| compound | symmetry | system | functional | isomer shift (IS) at the Ru site relative to Ru metal [mm/s] | ruthenium nuclear quadrupole coupling e²Qq [mm/s] | main component V_zz of the EFG tensor at Ru [×10²¹ V/m²] | quadrupole asymmetry parameter for ruthenium |
|---|---|---|---|---|---|---|---|
| La3RuSi3 | C2/m | 99Ru Mössbauer spectrum | r²SCAN | -0.31 | -0.28 | -3.59 | 0.63 |
| CrRuRh2 | Pmm2 | 99Ru Mössbauer effect | r²SCAN | 0.00 | 0.10 | 1.31 | 0.44 |
| Ru2ZnSi2 | P4/mbm | 99Ru Mössbauer effect | r²SCAN | -0.39 | 0.26 | 3.40 | 0.95 |
| Nb5VRu2 | I4/mmm | 99Ru Mössbauer effect | r²SCAN | 0.11 | 0.58 | 7.45 | 0.39 |
| CaRu4B4 | P42/n | 99Ru Mössbauer effect | r²SCAN | -0.13 | 0.90 | 11.6 | 0.17 |
| ZrTaMnRu | P4mm | 99Ru Mössbauer effect | r²SCAN | 0.00 | 0.00 | -0.012 | 0.00 |
| ScTiCoRu | P4mm | 99Ru Mössbauer effect | r²SCAN | 0.02 | 0.21 | 2.67 | 0.00 |
| ScZrRuZn | P4mm | 99Ru Mössbauer effect | r²SCAN | 0.00 | 0.12 | 1.57 | 0.00 |
| RuAsSe | P21/c | 99Ru Mössbauer effect | r²SCAN | -0.43 | -0.62 | -7.98 | 0.15 |
| RuPd3In4 | P4/mmm | 99Ru Mössbauer effect | r²SCAN | -0.80 | 0.16 | 2.08 | 0.00 |
| NaMgRuCl6 | P-31c | 99Ru Mössbauer effect | r²SCAN | -0.66 | 1.42 | 18.3 | 0.03 |
| SrRu(BO3)2 | R-3 | 99Ru Mössbauer effect | r²SCAN | -0.30 | 1.45 | 18.8 | 0.26 |